First-principles data

WMoGe4 [Cmmm], neutral Ge vacancy (next to 5 Ge, 3 Mo and 2 W), 36-atom cell, from the pure elements by r²SCAN => formation energy 1.5 eV
NiGaSn [F-43m, cubic], neutral oxygen at an interstitial site, supercell size: 24 atoms, reference: pure elements by r²SCAN => formation energy 1.5 eV
Hf2TiTaN [P4/mmm, tetragonal], neutral tantalum-on-titanium antisite, supercell size: 30 atoms, reference: pure elements by vdW-DF (remark: doubtful: it includes the strain energy of another functional's geometry) => formation energy 0.6 eV
SnGe8Si3 [Pm, monoclinic], neutral vacancy on the silicon sublattice (site 3 of 3), supercell size: 24 atoms, reference: pure elements by r²SCAN => formation energy 2.4 eV
La8SbP3Te4 [R-3m, rhombohedral], neutral vacancy on the tellurium sublattice (site 2 of 2), supercell size: 32 atoms, reference: pure elements by GGA-PBEsol => formation energy 4.1 eV
MnFe5Co6 [Immm, orthorhombic], neutral manganese-on-cobalt antisite (next to 6 Fe and 2 Mn), supercell size: 24 atoms, reference: pure elements by GGA-PBEsol => formation energy 0.6 eV
Nb2MoCu [P4/mmm, tetragonal], neutral molybdenum-on-niobium antisite, supercell size: 32 atoms, reference: pure elements by r2SCAN+D3(BJ)-ATM => formation energy 0.4 eV
Rb2AgBr3Cl [Amm2, orthorhombic], neutral vacancy on the silver sublattice, supercell size: 28 atoms, reference: pure elements by PET-MAD-S 1.6 (machine-learned potential) => formation energy 2.2 eV
PtPdNi4 [F-43m, cubic], neutral vacancy on the nickel sublattice, supercell size: 24 atoms, reference: pure elements by r2SCAN+rVV10 (remark: doubtful: it includes the strain energy of another functional's geometry) => formation energy 0.6 eV
TaNbMo2C2 [P3m1, trigonal], neutral vacancy on the carbon sublattice (next to 3 Mo and 3 Ta), supercell size: 24 atoms, reference: pure elements by PET-OMat-S (machine-learned potential) => formation energy 2.1 eV
CoPd12In3 [P4/mmm], neutral In vacancy (site 1 of 2), 32-atom cell, from the pure elements by GGA-PBEsol => formation energy 3.6 eV
HfCo2NiSi5 [P3m1], neutral Si vacancy (site 4 of 5), 36-atom cell, from the pure elements by PET-MAD-S 1.6 (machine-learned potential) => formation energy 2.9 eV
La2Ir4AsP3 [P-4m2, tetragonal], neutral vacancy on the iridium sublattice (site 3 of 3), supercell size: 30 atoms, reference: pure elements by r2SCAN+D3(BJ)-ATM => formation energy 1.4 eV
Mn3FeAl4 [P4/mmm, tetragonal], neutral aluminum-on-manganese antisite (next to 8 Al and 6 Mn), supercell size: 32 atoms, reference: pure elements by MS-B86bl (remark: doubtful: it includes the strain energy of another functional's geometry) => formation energy 1.0 eV
Ga2STe2 [Imm2, orthorhombic], neutral sulfur self-interstitial, supercell size: 35 atoms, reference: pure elements by HSE (remark: doubtful: it includes the strain energy of another functional's geometry) => formation energy 1.1 eV
rhombohedral ScF3 [R-3c, rhombohedral], neutral fluorine self-interstitial, supercell of 32 atoms, under scandium-rich conditions by r2SCAN-L (remark: doubtful: it includes the strain energy of another functional's geometry) => formation energy 6.0 eV
MgZr3Ni8 [Cm, monoclinic], neutral magnesium-on-nickel antisite (site 4 of 4), supercell size: 36 atoms, reference: pure elements by PET-OMat-S (machine-learned potential) => formation energy 1.3 eV
Ti4NbAl5 [Cm, monoclinic], neutral niobium self-interstitial, supercell size: 30 atoms, reference: pure elements by GGA-PBEsol (remark: doubtful: a label or description may not fit the structure that was computed) => formation energy 2.4 eV
ZrCo3Si2 [C2/m], neutral Zr-on-Co antisite (site 1 of 5), 36-atom cell, from the pure elements by r2SCAN+rVV10 (remark: doubtful: it includes the strain energy of another functional's geometry) => formation energy 1.9 eV
HgZn5Se6 [R3, rhombohedral], neutral zinc self-interstitial, supercell size: 24 atoms, reference: pure elements by HSE (remark: doubtful: it includes the strain energy of another functional's geometry) => formation energy 2.3 eV
Pd5Ag [P4/mmm, tetragonal], neutral oxygen at an interstitial site, supercell of 54 atoms, under palladium-rich conditions by GAM (remark: doubtful: it includes the strain energy of another functional's geometry) => formation energy 2.0 eV
Ga6Al2N5P3 [Pm, monoclinic], neutral vacancy on the gallium sublattice (site 4 of 6), supercell size: 32 atoms, reference: pure elements by MS1 (remark: doubtful: it includes the strain energy of another functional's geometry) => formation energy 2.9 eV
ordered Sn0.25Ge0.125Si0.625 [Cmm2, orthorhombic], neutral tin-on-germanium antisite, supercell size: 32 atoms, reference: pure elements by SCAN (remark: doubtful: it includes the strain energy of another functional's geometry) => formation energy 0.4 eV
InAl5P4Sb2 [P3m1, trigonal], neutral vacancy on the aluminum sublattice (site 1 of 5), supercell size: 48 atoms, reference: pure elements by HSE (remark: doubtful: it includes the strain energy of another functional's geometry) => formation energy 4.3 eV
TlCuSe [P4/nmm], neutral Se-on-Tl antisite, 24-atom cell, from the pure elements by r2SCAN+rVV10 => formation energy 0.5 eV
Ga2Al4P3As3 [Pmm2, orthorhombic], neutral vacancy on the aluminum sublattice (site 2 of 4), supercell size: 24 atoms, reference: pure elements by SG4 (remark: doubtful: it includes the strain energy of another functional's geometry) => formation energy 4.3 eV
Cd4HgS2Se3 [Cm, monoclinic], neutral vacancy on the selenium sublattice (next to 3 Cd and 1 Hg), supercell size: 30 atoms, reference: pure elements by GGA-PBEsol => formation energy 2.0 eV
ordered Mg0.125Zn0.875O [I-42m, tetragonal], neutral lithium at an interstitial site, supercell size: 32 atoms, reference: pure elements by WC (remark: doubtful: it includes the strain energy of another functional's geometry) => formation energy -0.3 eV
Ni4AuAgIn6 [P2/m, monoclinic], neutral vacancy on the nickel sublattice (site 2 of 4), supercell size: 36 atoms, reference: pure elements by HSE (remark: doubtful: it includes the strain energy of another functional's geometry) => formation energy 1.0 eV
Ru3Te8 [R-3, rhombohedral], neutral vacancy on the ruthenium sublattice, supercell of 33 atoms, under ruthenium-rich conditions by r²SCAN => formation energy 1.3 eV
Hf2Nb2WC5 [R3m, rhombohedral], neutral vacancy on the niobium sublattice (site 1 of 2), supercell size: 40 atoms, reference: pure elements by r²SCAN => formation energy 5.5 eV
LaCuO3 [P21/c], neutral Cu vacancy, 40-atom cell, from the pure elements by r2SCAN+D4 => formation energy 4.8 eV